Calculations on TiWZr3C5 in R3m with DFT-PBE yield an energy of formation of -0.71 eV per atom.